Simulation summary

r²SCAN+rVV10 gives double perovskite calcium orthotellurate a magnetic moment of 0.00 μB/atom.

r²SCAN predicts that rhombohedral Zr$_{3}$VFe$_{8}$ (R3m) has a magnetic moment of 1.10 μB/atom.

r²SCAN predicts that tetragonal SrMnBiF (P4/nmm) has a magnetic moment of 0.00 μB/atom.

r²SCAN predicts that tetragonal TiWAu (P4/nmm) has a magnetic moment of 0.00 μB/atom.

HSE06 predicts that BiSb2Te3 (P-3m1) has a magnetic moment of 0.00 μB/atom.

optB86b-vdW gives orthorhombic La$_{3}$B$_{2}$N$_{4}$ (Immm) a magnetic moment of 0.00 μB/atom.

r²SCAN gives hexagonal Th$_{2}$PbC (P6$_{3}$/mmc) a magnetic moment of 0.00 μB/atom.

r²SCAN gives tetragonal LaMnFeGe$_{2}$ (I$\bar{4}$m2) a magnetic moment of 0.00 μB/atom.